Calculated properties

rVV10 run on TiPtS2Se2 [P-3m1], under 3 GPa (remark: without LO-TO splitting) finished: top zone-centre optical mode = 330 1/cm
DFT-PBEsol run on HfSi [Fm-3m] finished: electrical resistivity at 300 K = 37.1 micro-ohm cm